Calculated properties

formula; symmetry; system; functional; remark; formation energy [eV]
SnGeSi2O8; P2/m, #10; neutral Ge vacancy defect (Vac_Ge), pure-element reservoirs, 48-atom supercell; HSE06 hybrid DFT; doubtful: it includes the strain energy of another functional's geometry; 13.34
ScHfPt6; P4/mmm, #123; neutral Pt vacancy defect (Vac_Pt) (next to 4 Hf and 8 Pt), pure-element reservoirs, 32-atom supercell; DFT (PBEsol); doubtful; 2.31
Nb4W3; P1, #1; neutral W vacancy defect (Vac_W) (next to 9 Nb and 5 W), tungsten-rich, 35 atoms/cell; DFT (PBEsol); doubtful: it relaxed to a cell whose proportions differ from the given one's by over 8%; 3.57
Mg2Cd2SeTe3; C2, #5; neutral Te vacancy defect (Vac_Te) (site 1 of 3), pure-element reservoirs, 32-atom supercell; DFT-LDA; doubtful: it includes the strain energy of another functional's geometry; 3.07
Au4Ga3Sn3; P3m1, #156; neutral Au vacancy defect (Vac_Au) (site 4 of 4), pure-element reservoirs, 40-atom supercell; HSE06 hybrid DFT; doubtful: it includes the strain energy of another functional's geometry; 0.74
V3Pd5; Cmmm, #65; neutral Pd vacancy defect (Va_Pd) (site 3 of 3), vanadium-rich, 32 atoms/cell; r2SCAN meta-GGA; doubtful: the cells may be in different spin or electronic states, so their differences needn't come from the stated change; 1.04
InGa6AlN8; F-43m, #216; neutral In interstitial (In_i), pure-element reservoirs, 32-atom supercell; TPSS; doubtful: it includes the strain energy of another functional's geometry; 9.59
Y2Hf2N3; C2/m, #12; neutral Y vacancy defect (Vac_Y), pure-element reservoirs, 35-atom supercell; r2SCAN meta-GGA; -; 3.78